First-principles data

We ran GGA-PBEsol on a (11-20)-oriented trigonal Al2PSb surface [P3m1, trigonal] (film thickness 4.1 Å) and found that its γ_surf is 0.55 J/m².
We ran PET-OMat-S (machine-learned potential) on a (10-10)-oriented L11 CuNi surface [R-3m, rhombohedral] (film thickness 3.6 Å) and found that its γ_surf is 2.05 J/m².
When a (10-10)-oriented hexagonal LiYSi surface [P-62m, hexagonal] (film thickness 18.0 Å) is calculated with GGA-PBEsol, the γ_surf is 1.47 J/m².
We ran MACE-MPA-0 (machine-learned potential) on a (010)-oriented monoclinic CSi4 surface [C2/m, monoclinic] (film thickness 7.0 Å) and found that its γ_surf is 0.96 J/m².
When a (11-20)-oriented rhombohedral Ge5SSe2Te2 surface [R3m, rhombohedral] (film thickness 8.0 Å) is calculated with LAK (remark: doubtful: it includes the strain energy of another functional's geometry), the γ_surf is 0.01 J/m².
When the (100) surface of HfVSi [P4/nmm] (5.4 Å film) is calculated with LDA (remark: doubtful: it includes the strain energy of another functional's geometry), the γ_surf is 2.93 J/m².
When a (100)-oriented monoclinic NbAsP surface [C2/m, monoclinic] (film thickness 15.8 Å) is calculated with GGA-PBEsol, the γ_surf is 2.36 J/m².
We ran PET-OMAD-S (machine-learned potential) on a (11-20)-oriented trigonal Al2InAs3 surface [P3m1, trigonal] (film thickness 8.2 Å) and found that its γ_surf is 0.64 J/m².
When a (010)-oriented monoclinic ZrHfCN surface [P21/m, monoclinic] (film thickness 9.7 Å) is calculated with GGA-PBE (remark: doubtful: it includes the strain energy of another functional's geometry), the γ_surf is 3.21 J/m².
We ran GGA-PBE on a (010)-oriented orthorhombic Al4CuTi surface [Amm2, orthorhombic] (film thickness 7.9 Å) and found that its γ_surf is 1.48 J/m².
When a (11-20)-oriented trigonal Cd2SeTe surface [P3m1, trigonal] (film thickness 4.4 Å) is calculated with TPSS (remark: doubtful: it includes the strain energy of another functional's geometry), the γ_surf is 0.15 J/m².
We ran PBE+rVV10L on the (010) surface of HfZrO4 [Pc] (10.1 Å film) (remark: doubtful: it includes the strain energy of another functional's geometry) and found that its γ_surf is 2.00 J/m².
We ran AM05 on a (0001)-oriented trigonal In2O3 surface [P3121, trigonal] (film thickness 9.8 Å) and found that its γ_surf is 1.38 J/m².
When a (100)-oriented tetragonal YOCl surface [P4/nmm, tetragonal] (film thickness 5.9 Å) is calculated with GGA-PBE, the γ_surf is 0.77 J/m².
We ran GGA-PBEsol on a (001)-oriented α-cristobalite SiO2 surface (film thickness 15.5 Å) (remark: doubtful: it includes the strain energy of another functional's geometry) and found that its γ_surf is 2.08 J/m². Experimentally, SiO2 (amorphous) has a mean surface energy of 0.26 J/m² (296 K, total surface energy, anhydrous, heat of solution).
We ran WC on a (0001)-oriented trigonal IrRu2 surface [P-3m1, trigonal] (film thickness 6.6 Å) (remark: doubtful: it includes the strain energy of another functional's geometry) and found that its γ_surf is 2.98 J/m².
When a (110)-oriented orthorhombic TiHfGe2Si2 surface [F222, orthorhombic] (film thickness 6.5 Å) is calculated with PET-OMat-S (machine-learned potential), the γ_surf is 1.42 J/m².
We ran PET-MAD-S 1.6 (machine-learned potential) on a (11-20)-oriented trigonal AlGaNP surface [P3m1, trigonal] (film thickness 3.5 Å) and found that its γ_surf is 0.39 J/m².
When the (0001) surface of β-Si3N4 [P63/m] (7.3 Å film) is calculated with GGA-PBEsol (remark: doubtful: it includes the strain energy of another functional's geometry), the γ_surf is 2.88 J/m². When Si3N4 (phase not stated) is measured, the mean surface energy is 1.8 J/m² (powder, clean, not oxidised).
We ran GGA-PBEsol on the (110) surface of B2 NiAl [Pm-3m] (10.1 Å film) and found that its γ_surf is 1.81 J/m².
We ran PBEsol+D3(BJ) on a (110)-oriented chalcopyrite InCuSe2 surface [I-42d, tetragonal] (film thickness 4.2 Å) (remark: doubtful: it includes the strain energy of another functional's geometry) and found that its γ_surf is 0.58 J/m².
We ran r²SCAN on the (100) surface of WHfO4 [Pmn21] (7.6 Å film) (remark: doubtful: it includes the strain energy of another functional's geometry) and found that its γ_surf is 1.50 J/m².
We ran WC on a (001)-oriented NaCl-type SnAs surface (film thickness 14.3 Å) (remark: doubtful) and found that its γ_surf is 0.53 J/m².
When the (11-20) surface of GaVC2 [R3m] (6.5 Å film) is calculated with GGA-PBEsol, the γ_surf is 1.98 J/m².
When the (10-10) surface of ZrTiN2 [R-3m] (4.5 Å film) is calculated with PET-OMat-S (machine-learned potential), the γ_surf is 2.46 J/m².
When a (010)-oriented monoclinic Sn2ZnNa6 surface [C2/m, monoclinic] (film thickness 10.9 Å) is calculated with GGA-PBE (remark: doubtful: it includes the strain energy of another functional's geometry), the γ_surf is 0.40 J/m².
When a (110)-oriented gamma-CuTi-type AgZr surface (film thickness 9.7 Å) is calculated with GGA-PBEsol, the γ_surf is 1.66 J/m².
We ran CHGNet 0.3.0 (machine-learned potential) on a (11-20)-oriented rhombohedral MgGaAlO4 surface [R3m, rhombohedral] (film thickness 6.3 Å) and found that its γ_surf is 0.63 J/m².
We ran LDA (VWN) on a (100)-oriented tetragonal GaSb surface [I-4m2, tetragonal] (film thickness 8.2 Å) (remark: doubtful: it includes the strain energy of another functional's geometry) and found that its γ_surf is 0.57 J/m².
We ran PET-MAD-S 1.6 (machine-learned potential) on a (110)-oriented tetragonal NbP surface [I41md, tetragonal] (film thickness 8.2 Å) and found that its γ_surf is 2.22 J/m².
We ran GGA-PBE on a (11-20)-oriented rhombohedral LuRbOS surface [R3m, rhombohedral] (film thickness 3.7 Å) and found that its γ_surf is 0.23 J/m².
We ran r²SCAN on a (100)-oriented orthorhombic Ga2S3 surface [Imm2, orthorhombic] (film thickness 12.6 Å) (remark: doubtful: it includes the strain energy of another functional's geometry) and found that its γ_surf is 0.44 J/m².